1. otherwise unpassivated InN(10-10) surface, reaction Ga(C2H5)3(g) + NH2* → NH(Ga(C2H5)2)* + C2H6(g) (exchange with a surface group; the two bonds swap partners) at a surface In atom, N-H at a neighbouring site, 1.61 nm² periodic surface cell: r2SCAN+rVV10 (remark: other bonds change too; the surface rearranged as it relaxed) zero-point correction to the activation barrier (from an intermediate) -0.16 eV, zero-point correction to the transition-state energy (relative to the separated reactants) -0.15 eV, zero-point correction to the reaction energy (from the separated reactants to the separated products) -0.05 eV
2. wurtzite GaN co-doped with Mg (8.33% of cation sites) and Zr (8.33% of cation sites), (0001) thin film, -2% epitaxial strain, one Ga40Mg4Zr4N48 SQS supercell, lowest unconstrained path found for ferroelectric switching of 48 f.u.: DFT-r2SCAN (remark: not checked against measurements) switching barrier 104.9 meV per formula unit
3. fluorine incorporated in place of oxygen in an amorphous oxide of In, Ga and Zn in the atomic ratio 5:1:6, on the site of a host O formerly bound to Zn (1.91 Å), Zn (1.93 Å), Zn (1.94 Å) and Zn (1.98 Å): DFT-HSE06 (remark: a learned potential made the glass; not checked against measurements; one site in one model) Fermi level, counted upwards from the conduction band minimum, at which the ion takes two electrons and parts into a neutral O vacancy and a distant ion (charge +1) 0.49 eV
4. amorphous indium-zinc oxide (5:1 In:Zn), O atom (neighbours Zn at 1.95 Å (which has 3 O), In at 2.08 Å (5 O), In at 2.11 Å (6 O), In at 2.34 Å (6 O); 2.98 Å from the defect) at interstitial H (charge -1; as H on metal; nearest metals Zn at 1.7 Å, In at 2.2 Å, In at 2.4 Å, Zn at 3.1 Å and In at 3.1 Å): DFT-r2SCAN (remark: not checked against measurements; a learned potential made the glass; usually not the lowest form at this charge; includes a lasting rearrangement of the glass; without the cell's charged background, about 0.2 eV higher per unit of positive charge; with the core hole its sign may differ) initial-state O 1s binding-energy shift (relative to its element's mean in the defect-free film) 0.35 eV, initial-state O 1s binding-energy shift (relative to the same atom without the defect) 0.34 eV
5. the aqueous oxidation of the Si-Ge bond of Si(OH)3-GeH3 (a cluster model of SiGe) by H2O2 with NH3, 3 further explicit waters, etchant at 1 mol/L, its parts already together, multistep oxidation: ωB97M-V/C-PCM//B3LYP-D4 (remark: this method missed its lab check) Gibbs energy of the reactant complex relative to the separated reactants (25 °C) 25.3 kJ/mol, Gibbs energy of the first transition state relative to the separated reactants (Si-O forms, 25 °C) 50.6 kJ/mol, Gibbs energy of the intermediate relative to the separated reactants (adduct, 25 °C) 40.3 kJ/mol, Gibbs energy of the second transition state relative to the separated reactants (Ge-O forms, Si-Ge breaks, O-O breaks and H transfer, 25 °C) 57.6 kJ/mol, Gibbs energy of the product complex relative to the separated reactants (25 °C) -436.0 kJ/mol
6. amorphous mixed oxide of indium, gallium and zinc in the atomic proportions 1:3:6, O atom (neighbours Ga at 1.84 Å (which has 4 O), Zn at 1.87 Å (4 O), Ga at 1.93 Å (3 O); 2.63 Å from the defect) at an O vacancy holding one H (charge -1; as H on metal; the missing O was bonded to 2 Ga and 2 Zn; nearest metals Zn at 1.8 Å, Zn at 2.2 Å, Ga at 2.7 Å, Ga at 3.1 Å and Ga at 3.4 Å): DFT-r2SCAN (remark: such values missed their lab check; a learned potential made the glass; it may ionize in a larger cell; metals trap two of the electrons, and in HSE06 such forms are almost never as stable as charge +1) quadrupole coupling C_Q of ¹⁷O 4.13 MHz, field-gradient asymmetry η 0.60
7. [Y(C6H4O7)(H2O)5]− in water, dodecahedral, singlet, ligand bound by 1 alcohol O and 2 carboxyl O; ligand, in any protonation state: citrate: B3LYP-D4/C-PCM with 12 explicit outer waters mean bond length from Y to the ligand's alcohol O 2.242 Å, mean bond length from Y to the ligand's carboxyl O 2.369 Å, mean bond length from Y to water 2.437 Å, number of hydrogen bonds donated to the outer waters 6, number of hydrogen bonds accepted from the outer waters 9
8. β-Si3N4(0001), bare and reconstructed, one impact of a neutral 25 eV Ne atom, impacting along the normal, with in-plane distances of 1.78 Å from N (0.8 Å below the surface top) and 0.46 Å from Si (1.9 Å below the surface top), at 0 K: r2SCAN molecular dynamics (remark: not checked against measurements; one trajectory, not a mean) number of the slab's bonds left broken 0.00
9. NbN (100) surface, bare before adsorption, with 2.6 × 10¹⁴ H atoms/cm² adsorbed, reaction 1/2 H2(g) → H(surface), lateral cell area of 0.78 nm²: r2SCAN+rVV10 (remark: not checked against measurements) mean reaction energy (from zero up to this coverage) -0.04 eV, mean reaction energy (from 1.3 per nm² up to this coverage) -0.03 eV
10. clean surface of amorphous HfO2, etch step SOCl2(g) → Cl (on 1 Hf) + SOCl (on 1 Hf and 1 O), with the surface's O-Hf formed, and Hf-O parted (SOCl2 breaking its S-Cl bond), lateral cell area of 1.19 nm²: r2SCAN+rVV10 (remark: one patch of a glass that a learned potential made) Cl-S distance at the transition state (a bond that the reaction breaks) 2.35 Å, lower bound on the transition state's imaginary frequency 72 cm-1
11. dissociation of adsorbed Si2Cl6 into adsorbed SiCl2SiCl3 and Cl on Br-covered, Si-terminated tetragonal MoSi2(112) (4.8 Br nm⁻²), simulation cell of 1.24 nm² in the surface plane: rev-vdW-DF2 (remark: the surface itself rearranges; the layer rearranges into a higher form than its reference, and a lower one may exist; the saddle is mainly another motion than the bond's breaking) Si-Cl distance in the transition state (breaking bond) 2.22 Å, magnitude of the transition state's imaginary frequency (rigid slab) 11 cm-1, net Bader charge on the adsorbate in the transition state -0.50 e, zero-point correction to the forward barrier -0.03 eV
12. interstitial O at the coincidence interface of B20 CoSi(001) with O-terminated α-quartz SiO2(0001), areal solute density 1/1.54 nm⁻², commensurate 8:7 surface cells, θ = 0°, ε(SiO2) = 2.9%, 1.8%: RPBE (remark: not checked against measurements; an idealized interface, with no sites tried inside the SiO2; the partner has distorted; the host has moments that may be an artifact; the interface was relaxed in a higher electronic state) segregation energy from an interstitial site in bulk CoSi (negative if bound) (most stable site) -4.24 eV
13. Re on W's site in amorphous WSi2, mean over sites: DFT-r2SCAN (remark: not checked against measurements; a learned potential made the glass; sites were chosen for an easy hop of the host's atom) binding energy to a neighbouring W vacancy (positive if they attract) 0.20 eV, barrier to hop into a neighbouring W vacancy 2.43 eV, activation energy of the vacancy hop relative to W's own (barrier difference less binding) -0.12 eV
14. wurtzite AlN, complex of a substitutional C impurity at the N site and a substitutional Zr impurity at the Al site, charge -1, spin 1/2, about Cs symmetry, nucleus: N with 3 Al at 1.84 to 1.88 Å and 1 Zr at 2.09 Å, 2.09 Å from the atom with the most spin, mean of 2 alike: r2SCAN on HSE06 geometries (remark: rough, as it's sensitive to the k-mesh; in a test radical the isotropic part was over 25% off the all-electron value) isotropic ¹⁴N hyperfine coupling a 5.15 MHz, axial ¹⁴N hyperfine coupling b (A∥ = a + 2b) 1.43 MHz
15. the reaction Ti(CH3)2Cp2* + H* → Ti(CH3)2(Cp)* + CpH* on N/Ti-terminated TiN(100): rev-vdW-DF2 (remark: this method missed its lab check; only an estimate, as no saddle converged) activation barrier from the separately adsorbed reactants 1.68 eV
16. cubic diamond (C), complex of a substitutional Al atom and a vacancy, Q = 0, S = 1/2, point group ~Cs: DFT-HSE06 net spin on all the Al atoms 0.02 electrons, net spin on all the C atoms 0.98 electrons